We ran SOGGA11 on a neutral Pd vacancy (VPd) (site 6 of 7) in Pt3Pd13 in Amm2 (supercell of 32 atoms) and found that its density of states N(E) averaged over approximately E_F ± 0.4 eV is 1.644 states/eV per atom. When a Zn dopant on a Cu site (ZnCu) (4-fold site) in Ba2Cu3O5 in C2/m (substitution level 1/15) is calculated with r2SCAN, the lattice parameter along the a axis is 5.504 Å, the unit-cell edge length b is 18.33 Å, the c-axis length is 3.782 Å, the average nearest-neighbor distance at the 4-coordinate dopant site is 2.012 Å and the change in cell volume per atom is 0.633 %. We ran r2SCAN on a neutral N vacancy (site 2 of 3) in In4N3As in P3m1 (32-atom cell) and found that its average outward relaxation of the first-neighbor shell around the defect is -0.090 Å and its displacement d_max of the most displaced host atom is 0.277 Å. When the NbPd2Al3 (1 0 1) surface in P4/mmm (t_film = 11.3 Å) is calculated with r2SCAN, the workfunction is 4.5 eV. We ran PBEsol+DMFT on a neutral Co vacancy (VCo) in Sc3CoIn2 in P4/mmm (supercell of 24 atoms) and found that its maximum PM-phase persistent d-shell moment is 0.652 μ_B and its maximum equal-time d-shell moment is 1.522 μ_B. We ran rev-vdW-DF2 on the ScZrGe (0 0 1) surface in P4/nmm (t_film = 7.5 Å) (remark: doubtful: it includes the strain energy of another functional's geometry) and found that its specific surface energy is 1.1 J/m2. When a Cu dopant on a Pd site (CuPd) in Pd4NiAlP in P4/mmm (substitution level 1/16) is calculated with r²SCAN+rVV10, the substitution energy is 0.8 eV. We ran rVV10 on Sn substituting for Ga (site 1 of 8) in Ga8TeSe4S3 in P3m1 (1 in 24) and found that its substitution energy is 1.3 eV. When the (110) surface of Mn3Ni2 in P4/mmm (7.8 Å film) is calculated with HSE06 (remark: doubtful: it includes the strain energy of another functional's geometry), the specific surface energy is 1.7 J/m2. When a Pb dopant on an In site (PbIn) (6-fold site) in hexagonal zinc indium sulfide in P-3m1 (substitution level 1/12) is calculated with r²SCAN+D3(BJ) (remark: doubtful), the net μ_spin per cell is 1 μ_B. When the (0 0 1) surface of strontium nickelate (SrNiO3) in Pnma (t_film = 8.0 Å) is calculated with HSE06, the net magnetization is 0.3 μB per atom. When ordered Al0.5Ga0.5Te in Cm is calculated with LDA, the volume is 30 A^3/atom. We ran HSE03 on the (1 1 1) surface of tricopper silicide (Cu3Si) in Pm-3m (t_film = 10.4 Å) and found that its workfunction is 4.8 eV. When the RhPd3 (1 0 0) surface in I4/mmm (t_film = 3.9 Å) is calculated with HSE06 (remark: doubtful), the workfunction is 4.8 eV. We ran GFN1-xTB (tight binding) on an As dopant on a Si site (AsSi) (site 2 of 5) in Ge6Si5C in Pm (substitution level 1/10) and found that its density of states N(E) averaged over approximately E_F ± 0.4 eV is 0.174 states/eV per atom. When a N dopant on a S site (NS) (site 2 of 3) in Cu3SbS4 in Pmn21 (substitution level 1/16) is calculated with r2SCAN, the density of states N(E) averaged over approximately E_F ± 0.4 eV is 0.307 states/eV per atom.